Formula & System & Functional & Remark & Result \\
\hline
4H-SiC & complex formed by a B atom occupying a C lattice site and a Si-site vacancy (B_{C}–V_{Si}), hexagonal Si site plus cubic (k) C site, M(q = +3) = 0 μ_B, M(q = +2) = 1 μ_B & HISS & it has rearranged away from the named sites; the spin is unsure; may be a broken-symmetry spin state; one charge is never the lowest (negative U); such barriers missed their lab check, and real ones can be far lower & Eb,p (classical, CC diagram, q = +2 before capture) 0.21 eV; Marcus hole-capture barrier, q = +2 0.24 eV \\
adsorbate-free Rh(111) & surface Rh atom (bonded to 9 Rh, and to Si of the adsorbate; 0.1 Å above the adsorbate-free surface's top heavy atom) beside intact adsorbed SiH2, coverage 1.01 × 10¹⁴ cm⁻² & r2SCAN on r2SCAN+rVV10 geometries & partly dissociated, with a bond stretched by over 18%; at best metastable, as a reacted form is lower & ground-state partial charge on Rh from Bader analysis -0.35 e; final-state Bader charge of Rh, including the core-hole charge -0.39 e \\